HSE06 on r2SCAN geometries predicts that an O atom (bonded to 1 Ga and 3 Zn; 3.59 Å from the defect) at an O vacancy (charge +2; the missing O was bonded to 2 In and 1 Ga; nearest metals In at 2.1 Å, In at 2.5 Å, Ga at 2.6 Å, Ga at 3.2 Å and Zn at 3.6 Å) in InGaZnO$_4$ (amorphous, low density, 5.53 g/cm³) (remark: such values missed their lab check; a learned potential made the glass; includes a lasting rearrangement of the glass) has a C_Q (e²qQ/h) of ¹⁷O of 2.77 MHz.